DFT results

Q: What does HSE06 ΔSCF on r²SCAN geometries give for a Zn atom (with a share of the trapped electrons; neighbours O at 2.04, 2.05 and 2.29 Å; nearest metal Ga at 2.54 Å; 1.56 Å from the defect) at an O vacancy with one H 2.5 Å away (charge -1; as H on metal; the missing O was bonded to 2 Ga and 1 Zn; the metals nearest to the vacant site are Ga at 1.4 Å, Zn at 1.6 Å, Ga at 2.9 Å, Ga at 3.4 Å and Zn at 3.4 Å) in amorphous In-Ga-Zn-O (In:Ga:Zn = 2:3:1) (remark: not checked against measurements; a learned potential made the glass; metals trap two of the electrons, and in HSE06 such forms are almost never as stable as charge +1; without the cell's charged background, about 0.2 eV higher per unit of positive charge)?
A: The Zn 2p BE shift vs. mean Zn BE of the defect-free film is 0.05 eV.

Task: estimate the ωB97M-V/SMD//B3LYP-D4 result for the second transition state in the aqueous cleavage of the Si-O bond of SiF-O at a bridgehead of the cage Si(OSiH2O)3SiH (a cluster model of SiO2) by HF2⁻ (3 further explicit waters, etchant at 1 mol/L, associative path; at this point: Si-O breaks and H transfer).
Answer: Si-O Wiberg bond order (bond to the leaving group) 0.23, IAO net charge q(Si) of the central atom 2.01 e and leaving-oxygen IAO charge -0.89 e

Task: estimate the rev-vdW-DF2//r²SCAN+rVV10 result for the reaction Hf* + 4 F* + 2 SiH4(g) → Hf vacancy + HfH2F2(g) + 2 SiH3F(g) at a top Hf atom (originally bonded to 6 F; already out on the surface, 6.3 Å from its lattice site) on surface-fluorinated monoclinic HfO<sub>2</sub>(-111) (F coverage: 18.3 atoms/nm²) (reconstructed surface, 1.31 nm² cell) (remark: r2SCAN+rVV10 missed its lab check on which materials etch; the surface has many rebuilt forms, and lower ones may exist; the surface is metastable, as it has a lower form).
Answer: energy change of the overall reaction per etched atom 4.19 eV

Q: What does DD-PBE0 + transition-state theory with r²SCAN prefactors give for hydrogen interstitial defect in a-In-Zn-O, In/Zn = 1/2 (realization no. 6 of the 156-atom cell) (remark: a learned potential made the glass; the activation energy is too high, to judge by measurements)?
A: The base-10 logarithm of the diffusivity prefactor D<sub>0</sub> in cm²/s in the +1 charge state, 100–400 °C is -0.5.

Task: estimate the ωB97X-D3(BJ) result for the gas-phase protolysis Ga(NH2)F2 + NH3 → Ga(NH2)2F + HF.
Answer: change in entropy from reactants to products at 298 K and 1 bar 8.0 J/(mol K) and vibrational zero-point term in Δ<sub>r</sub>H -5.8 kJ mol⁻¹

Task: estimate the TASK on r²SCAN geometries result for MgZnO<sub>2</sub> (space group 26, Pmc2₁) with an Ce concentration of 6.6×10²⁰ cm⁻³ on Zn sites (3.12% of them) (ordered alloy, periodically repeated neutral dopants, lattice constants fixed at the undoped r2SCAN values, no SOC) (remark: not checked against measurements).
Answer: E<sub>F</sub> relative to the CB edge (undoped host, equal number of excess electrons, jellium countercharge) 0.691 eV

Q: What does PW6B95-D3(BJ)//ωB97X-D3(BJ) give for gas-phase ligand exchange between HfH<sub>3</sub>(CH<sub>3</sub>O) and AlH<sub>3</sub> to form HfH<sub>4</sub> and AlH<sub>2</sub>(CH<sub>3</sub>O) (remark: not checked against measurements)?
A: The ΔH of reaction at 298 K is 88.0 kJ mol⁻¹.

Q: What does DD-PBE0 + transition-state theory with r²SCAN prefactors give for hydrogen interstitial defect in a-In-Zn-O, In/Zn = 2/1 (realization no. 4 of the 168-atom cell) (remark: a learned potential made the glass; the activation energy is too high, to judge by measurements)?
A: The common logarithm of the defect's diffusion coefficient in cm² s⁻¹, charge state +1, 100 °C is -17.6, the common logarithm of the defect's diffusion coefficient in cm² s⁻¹, charge state +1, 200 °C is -14.3, the common logarithm of the defect's diffusion coefficient in cm² s⁻¹, charge state +1, 300 °C is -12.2 and the common logarithm of the defect's diffusion coefficient in cm² s⁻¹, charge state +1, 400 °C is -10.7.

Q: What does rev-vdW-DF2 give for detachment of CH<sub>3</sub>O from surface-bound Hf(CH<sub>3</sub>O), with both CH<sub>3</sub>O and Hf staying adsorbed, on Hf/N-terminated HfN(100)?
A: The hafnium-oxygen distance in the activated complex (bond being broken) is 3.36 Å, the rigid-slab imaginary frequency at the first-order saddle point, given as a positive number is 101 cm-1, the Bader charge on the adsorbate in the transition state (net) is -0.46 e and the zero-point vibrational energy correction to the forward reaction barrier is -0.03 eV.

Task: estimate the r2SCAN result for an unsupported (0001) film with a thickness of 1.16 nm, made of titanium (Ti) [P6<sub>3</sub>/mmc] (number of atomic layers N = 5) (remark: not checked against measurements; magnetic here, unlike the bulk, perhaps spuriously).
Answer: formation energy per atom relative to the parent bulk crystal at 0 K 0.369 eV/atom and energy relative to bulk, normalised to the nominal surface area (T = 0 K) 1.98 J m⁻²

Q: What does r2SCAN give for ruthenium metal (Ru) [Fm-3m] (stretched equally in all directions within (110), thickness unconstrained) (remark: past the first instability in r2SCAN)?
A: The interatomic distance of the Ru-Ru neighbours stretched most by the load at 15% biaxial strain is 3.078 Å and the interatomic distance of the Ru-Ru neighbours stretched most by the load at 16% biaxial strain is 3.104 Å.

Q: What does HSE06 on r²SCAN geometries give for an O atom (bonded to 1 Ga and 3 Zn; 2.63 Å from the defect) at interstitial H (charge -1; as H on metal; nearest metals Zn at 1.6 Å, Zn at 1.7 Å, Zn at 2.3 Å, Zn at 2.5 Å and Ga at 2.9 Å) in amorphous Ga-Zn-O with Ga:Zn = 1:2 (remark: such values missed their lab check; a learned potential made the glass; usually not the lowest form at this charge)?
A: The oxygen-17 quadrupolar coupling C_Q is 2.74 MHz.

Task: estimate the PBEsol (partly with r²SCAN force constants) + T-matrix and Boltzmann transport result for W on C's site in C [Fd-3m] (charge -1, 1 unpaired electron, no free-carrier scattering) (remark: the same calculation in r2SCAN missed its lab check on dopants that give free carriers; leaves out scattering by the defect's spin or reorientation; rough, as its electronic state depends on the k-points; rough, as its distortion may be an artifact of one k-point; the force constants are rough; sensitive to a small gap between the defect's levels).
Answer: critical defect density n<sub>c</sub> for a 10% loss of lattice thermal conductivity (LTC) at 300 K 8.1e+17 per cm³ and critical defect density n<sub>c</sub> for a 50% loss of lattice thermal conductivity (LTC) at 300 K 1.2e+19 per cm³

Task: estimate the ωB97M-V/SMD//B3LYP-D4 result for the third intermediate in the aqueous cleavage of the Si-N bond of Si(OSiH3)2(NH2)-NHSiH3 (a cluster model of silicon oxynitride) by H2F3⁻ (3 further explicit waters, etchant at 1 mol/L, associative path; at this point: adduct).
Answer: Si-N Wiberg bond order (bond to the leaving group) 0.43, IAO net charge q(Si) of the central atom 1.85 e and leaving-nitrogen IAO charge -0.94 e

Task: estimate the PBE0-D3(BJ)/SMD//B3LYP-D4 result for In–N bond cleavage in InF<sub>2</sub>(H<sub>2</sub>O)-NHIn(OH)<sub>2</sub>(H<sub>2</sub>O) (a cluster model of InN) by HF together with H<sub>3</sub>O⁺ in aqueous solution (microsolvated by 3 additional H2O, c(preassociated etchant) = 1 mol/L, entering ligand first adds to the metal center) (remark: this method missed its lab check; includes the metal's uptake of water; the metal may hold too few waters; forms with a further bridge, which can be much lower, were left out).
Answer: free energy of the pre-reaction complex with respect to the isolated reactants at 25 °C -95.8 kJ mol⁻¹, Gibbs free energy of the first transition state (In-F bond formation) relative to the separated reactants at 25 °C -75.4 kJ mol⁻¹, ΔG(separated reactants → intermediate) at 25 °C, with the bond still intact and a new ligand other than water on the metal -108.0 kJ mol⁻¹, relative Gibbs energy of TS2 at 25 °C (In-N cleavage and 2 H transfers, separated reactants set to zero) -29.8 kJ mol⁻¹ and product-complex free energy at 25 °C, referenced to the free reactants -122.0 kJ mol⁻¹

Task: estimate the rev-vdW-DF2//r²SCAN+rVV10 result for the reaction O-Si(OEt)3* + NH2 → O-Si(OEt)2(OCHMe)* + NH3 (hydrogen abstraction by a radical; following O-H* + Si(OEt)4 → O-Si(OEt)3* + EtOH; the grafted Si is bonded to one O of the surface) on (101)-oriented alpha-cristobalite SiO<sub>2</sub> with a silanol number of 4.9 OH/nm2 (all single silanols) (A<sub>cell</sub> = 1.63 nm²) (remark: not checked against measurements; depends by tenths of an eV on whether the radical is hydrogen-bonded; depends on whether the radical takes a hydrogen bond).
Answer: activation energy from the adsorbed state 0.05 eV, energy of the transition state with respect to the infinitely separated reactants -0.12 eV, reverse activation barrier E<sub>a</sub>,r with respect to the adsorbed products 0.69 eV and overall activation energy (maximum energy increase from any state to any later state, including desorption) 0.26 eV

Task: estimate the r²SCAN+rVV10 with HSE06 band edges result for a Pd-on-Bi substitution in BiSbTe<sub>3</sub> [P2/m] (ordered phase of the alloy) (remark: an unsure finite-size correction; spin-orbit coupling matters here, and is left out; less sure for a partly filled d or f shell; a charge may not be stable; this method missed its lab check).
Answer: (−/3−) defect level above the top of the valence band 0.41 eV and (−/3−) defect level below the bottom of the conduction band 0.20 eV

Task: estimate the HSE06 result for a pair made of a H interstitial defect and a H interstitial defect in cubic yttria (charge -1, spin 1/2, about C3 symmetry, nucleus: Y with 6 O at 2.29 Å and 1 H at 2.49 Å, 2.49 Å from the atom with the most spin) (remark: this charge is never the stable one; the isotropic part lacks core polarization).
Answer: isotropic part of the ⁸⁹Y hyperfine tensor 6.72 MHz and axial component b of the ⁸⁹Y hyperfine tensor (where A∥ = a + 2b) -0.49 MHz

Q: What does r2SCAN give for amorphous Ta<sub>4</sub>N with one added V atom (largest interstitial voids as initial sites, relaxed, arithmetic mean over sites) (remark: a learned potential made the glass)?
A: The Bader effective charge of V at the easiest hop's saddle, positive for electron loss is 0.38 e, the V<sub>B</sub>(V) at the TS of the lowest-E<sub>a</sub> hop is 12.3 Å³, the atomic magnetic moment of V at the saddle of the minimum-barrier hop is 0.1 μB and the distance between V and the closest neighboring atom at the saddle point of the lowest-barrier jump is 2.07 Å.

Task: estimate the rev-vdW-DF2 result for an ordered monolayer of the carboxylic acid C12H22O2 (R-COOH → RCOO* + H*, R = undec-10-enyl, H* on a surface anion) on uncoated rutile-phase SnO<sub>2</sub>(110) (molecular coverage 4.66 nm⁻², 2 per periodic cell) (remark: this kind of calculation missed its lab check; sensitive to the slab's thickness; not every molecule is bonded to the surface; protons moved, so the layer isn't quite the equation's product).
Answer: monolayer thickness (top atom of the uncoated surface to top atom of the molecules, excluding H) 13.0 Å

Q: What does r²SCAN ΔSCF on r²SCAN+rVV10 geometries give for a surface Co atom (bonded to 9 Co, and to 2 O of the adsorbate; 0.3 Å above the adsorbate-free surface's top heavy atom) beside the adsorbed product of the step O2 → O* + O* (O2 dissociates at its O-O bond) on clean Co(0001) (coverage 1.19 × 10¹⁴ cm⁻²) (remark: the product may have lower forms; about the mean of a spin-split line)?
A: The ΔBE(Co 2p3/2) vs. the substrate peak is 0.06 eV, the initial-state part of BE(Co 2p3/2) − BE(substrate Co 2p3/2) is 0.04 eV and the Co 2p3/2 final-state shift vs. the substrate line is 0.02 eV.

Q: What does RPBE give for a Pt adatom on Au(100) (remark: the same calculation in r2SCAN+rVV10 missed its lab check on barriers)?
A: The minimum activation energy for surface diffusion by hopping is 1.087 eV and the exchange diffusion barrier with a surface atom is 0.135 eV.

Q: What does RPBE//r²SCAN+rVV10 give for initially bare CoSi2(111), ending in a Si-Co-Si trilayer, after adsorbing 12.8 N per nm² (1.10 nm² cell) (remark: a rebuilt layer, which a real surface needn't reach)?
A: The φ is 4.59 eV and the change in work function from the unmodified surface is -0.46 eV.

Task: estimate the HSE06 result for a vanadium-on-Zn substitution in B4 zinc(II) oxide (charge +1, spin 1, about C3v symmetry, nucleus: Zn with 4 O at 1.95 to 2.02 Å, 3.27 Å from the atom with the most spin, mean of 6 alike) (remark: the isotropic part lacks core polarization).
Answer: isotropic hyperfine coupling constant of ⁶⁷Zn 2.68 MHz and axial component (A∥ − A<sub>iso</sub>)/2 of the ⁶⁷Zn hyperfine tensor 0.20 MHz